Computed values

| Crystal | Symmetry | Method | n(0) | High-frequency dielectric constant | Optical constant n at 589 nm | Optical birefringence (λ → ∞) | Birefringence (λ = 589 nm) | Direct absorption edge (α = 1 μm⁻¹) [eV] |
|---|---|---|---|---|---|---|---|---|
| Rb₂UGeTe₄ | No. 10 | r2SCAN+rVV10 shifted to the HSE06 gap | 2.75 | 7.58 | 3.32 | 0.394 | 0.989 | 1.92 |